Computed values

compound	space group	theory	isochoric specific heat at 298 K [J/(g K)]
Ba3P6O6N8	P-3	r²SCAN	0.441
ScV3O9	C2/c	r²SCAN	0.685
KOH·H2O	P2_1/c	r²SCAN	1.08
PbFCl-type HoSF	-	r²SCAN	0.311
ZnIn2SeS3	P1	r²SCAN+rVV10	0.342
Ba3B6O11(OH)2	Pc	r²SCAN	0.481
α-Sr2Cu(BO3)2	-	r²SCAN	0.525
Ca2ZnN2	I4/mmm	r²SCAN	0.596
Li2Mg2Si4O11	P-1	r²SCAN	0.879
LaCr3(BO3)4	R32	r²SCAN+U	0.578
CuPS3	P4_2/mnm	r²SCAN	0.560
WO2F2	Cmcm	r²SCAN+rVV10	0.366
CsMnF4·2H2O	C2/c	r²SCAN+U	0.649
CaZrS3	Pnma	r²SCAN	0.499
Ba2Mn2As2O	C2/m	r²SCAN	0.298
ferroelectric RDP (RbH2PO4)	-	r²SCAN	0.602
DyMoO4Cl	C2/m	r²SCAN	0.384
CuMoF6	P-1	r²SCAN+U	0.607
SmCrO4	I4_122	r²SCAN+U	0.424
BaFeSi4O10	P21212	r²SCAN+U	0.562
Rb2SiS3	C2/m	r²SCAN+rVV10	0.453
Pb3P4O13	P-1	r²SCAN	0.354
BaGeB2S6	P1	r²SCAN	0.474
ZnInMoF6	P312	r²SCAN+U	0.504
Ca3Al2(SeO3)6	R-3c	r²SCAN	0.571
BaSbO(BO3)	Pnma	r²SCAN	0.376
Ca3Sc2(SeO3)6	R-3c	r²SCAN	0.568
Ba4In6O13	Iba2	r²SCAN	0.336
ThOS	P4/nmm	r²SCAN	0.233
K2MnF5·H2O	P2_1/m	r²SCAN+U	0.851
Zr2FePtSb2	I-42d	r²SCAN	0.208
CaLa2S2F4	I4/mmm	r²SCAN	0.445